wurtzite CdS (space group P6₃mc), Bᵢ center by r2SCAN+rVV10 => d_min(B–S), q = +3 1.84 Å, d_min(B–S), q = +1 1.67 Å